Simulation summary

crystal	case	method	Pd-Cl internuclear distance [Å]
gaseous PdCl⁻	singlet, anion of: palladium monochloride	ωB97X-D3(BJ)	2.336